DFT results

hybrid DFT (HSE06) gives a vacancy of Si next to interstitial H in zinc-blende SiGe [F-43m] (an ordered alloy, charge -1, spin 1, about C3v symmetry, nucleus: Ge with 3 Si at 2.40 to 2.43 Å and 1 H at 2.74 Å, with the most spin, mean of 3 alike) (remark: the isotropic part lacks core polarization) a ⁷³Ge hyperfine principal value A<sub>1</sub> (ordered by increasing magnitude) of -97.0 MHz, a principal HFCC A(⁷³Ge), intermediate in magnitude of -97.3 MHz and a principal ⁷³Ge HFCC of greatest magnitude of -118 MHz.
hybrid DFT (HSE06) gives an O monovacancy (VO) in rutile germania (charge +1, spin 1/2, about C2v symmetry, nucleus: Ge with 6 O at 1.87 to 1.95 Å, 3.41 Å from the atom with the most spin) (remark: this charge is never the stable one; the isotropic part lacks core polarization) a ⁷³Ge hyperfine principal value A<sub>1</sub> (ordered by increasing magnitude) of -32.4 MHz, a principal HFCC A(⁷³Ge), intermediate in magnitude of -32.4 MHz and a principal ⁷³Ge HFCC of greatest magnitude of -36.5 MHz.